{"compound": "ordered Cd0.4Zn0.6O", "space_group": "No. 8", "method": "MACE-MPA-0 (machine-learned potential)", "E_form [eV/atom]": -1.38}
{"compound": "AgPtTi", "space_group": "No. 107", "method": "PBEsol", "E_form [eV/atom]": -0.53}
{"compound": "Nb2Ru3In", "space_group": "P4/mmm", "method": "HSE06", "E_form [eV/atom]": -0.42}
{"compound": "K2NaCuF6", "space_group": "Fm-3m", "method": "HSE06", "E_form [eV/atom]": -2.44}
{"compound": "W2Al", "space_group": "I4/mcm", "method": "HSE06", "E_form [eV/atom]": 0.21}
{"compound": "InSbO2", "space_group": "No. 194", "method": "rev-vdW-DF2", "E_form [eV/atom]": -1.33}
{"compound": "BeCdSSe", "space_group": "No. 8", "method": "TM", "remark": "doubtful: it includes the strain energy of another functional's geometry", "E_form [eV/atom]": -0.63}
{"compound": "ordered Ga0.4Al0.6N", "space_group": "No. 44", "method": "PBEsol+D3(BJ)", "remark": "doubtful: it includes the strain energy of another functional's geometry", "E_form [eV/atom]": -1.12}
{"compound": "GaLiHf2", "space_group": "No. 225", "method": "vdW-DF3-opt2", "E_form [eV/atom]": -0.13}
{"compound": "ZnAgPt2", "space_group": "No. 25", "method": "HSE06", "remark": "doubtful: it includes the strain energy of another functional's geometry", "E_form [eV/atom]": -0.27}
{"compound": "Ru3InSiGe", "space_group": "I4/mmm", "method": "r²SCAN", "E_form [eV/atom]": -0.31}
{"compound": "Zn2Cd3S4Se", "space_group": "No. 160", "method": "r²SCAN+D3(BJ)-ATM", "E_form [eV/atom]": -0.86}
{"compound": "NiLaSi2", "space_group": "No. 166", "method": "MS1", "E_form [eV/atom]": -0.68}
{"compound": "NbVRe2", "space_group": "Fm-3m", "method": "MACE-MPA-0 (machine-learned potential)", "E_form [eV/atom]": -0.25}
{"compound": "PdBa2H4", "space_group": "No. 139", "method": "HSE06", "remark": "doubtful: it includes the strain energy of another functional's geometry", "E_form [eV/atom]": -0.62}
{"compound": "Mo3SSe3Te2", "space_group": "P3m1", "method": "LDA", "E_form [eV/atom]": -0.42}